First-principles data

compound; symmetry; system; theory; remark; result; expt.
Ga1 Mg7; P-6m2; -; r²SCAN; -; atomic volume 21.4 Å³ per atom; -
SrCa2O3; Immm; -; r²SCAN; -; formation energy from the elements -3.11 eV atom⁻¹; -
In1 Rh3 Tm2; P-3m1; -; r²SCAN; -; formation energy from the elements -0.93 eV atom⁻¹; -
Ag1 Ga1 S1 Te1; I2_12_12_1; -; r2SCAN+rVV10; -; "mass per unit volume 5.55 g/cm^3; crystal binding energy relative to isolated atoms 3.37 eV atom⁻¹"; -
Pt3PbSnSe2; R-3m; no spin; r2SCAN+rVV10; -; "mass per unit volume 11.68 g/cm^3; crystal binding energy relative to isolated atoms 4.66 eV atom⁻¹; density of states at the Fermi level 0.137 per eV per atom"; -
Mo1 O3 Y1; Pnma; -; r2SCAN+U+rVV10; -; "shear modulus G 73 GPa; Young modulus 194 GPa"; -
zinc-blende CdSe; F-43m; -; r²SCAN; -; "mass per unit volume 5.51 g/cm^3; energy relative to the most stable decomposition products -415 meV atom⁻¹; crystal binding energy relative to isolated atoms 2.56 eV atom⁻¹"; "density = 5.655 g/cm³ (zincblende, 300 K); CdSe (P63mc): cohesive energy = 2.46 eV per atom (Born-Haber cycle)"
Ag1 Al1 Hg2 S4; I-42m; -; r²SCAN; -; first-step mass loss due to S release 9.7 %; -
Si2H2S3; P-421c; -; r2SCAN+D4; -; formation energy from the elements -0.51 eV atom⁻¹; -
As4 Co1 Fe1; P2/m; -; r²SCAN; -; atomic volume 15.3 Å³ per atom; -
Heusler Co2TaAl (1 1 0) surface; -; -; r²SCAN; -; surface energy per unit area 2.77 J/m²; -
ZnFeRhO4; Imma; (211) surface; r2SCAN+U; may be polar; surface energy per unit area 1.58 J/m²; -